crystal; space group; case; functional; remark; result
SrCd2As2; No. 164; on the lattice of BaCd2As2; DFT-HSE06; -; theoretical band-gap energy 0.77 eV
ordered ZnS0.5Te0.5; No. 160; +1.5% biaxial strain in the (0001) plane; DFT-PBEsol; -; "unit cell dimension a 4.105 angstrom; c 19.67 angstrom; density ρ 5.041 g cm⁻³; average nearest-neighbour interatomic distance 2.410 angstrom; shortest S–neighbor distance in the first coordination shell 2.309 angstrom; distance from sulfur to the furthest atom in its first coordination sphere 2.449 angstrom"
InAl2N3; No. 156; -; PET-OMAD-S (machine-learned potential); -; bulk modulus B_0 170 GPa
rock-salt HfN; Fm-3m; at 4.5 GPa; DFT-PBEsol; -; mean free path of electrons at room temperature 6.394 nm
L12 Ni3Ge; -; -; DFT-PBEsol; without LO-TO splitting; highest phonon wavenumber at q = 0 (without LO–TO splitting) 299 cm^-1
Mo3Ni; No. 221; -; DFT-PBE; -; ΔH_f 0.10 eV/atom
NaInS2; No. 166; -; DFT-PBEsol; -; θ_D^el 332.4 K
NbSiC2; No. 115; -; DFT-PBEsol; without LO-TO splitting; highest phonon wavenumber at q = 0 (without LO–TO splitting) 701 cm^-1